Compound, Space group, Method, Result
monoclinic O5STi, C2/c, r2SCAN meta-GGA, total infrared intensity 11739 km/mol; wavenumber of the highest-lying longitudinal polar phonon 1326 1/cm
Si, -, r2SCAN meta-GGA, total infrared intensity 0.00 km/mol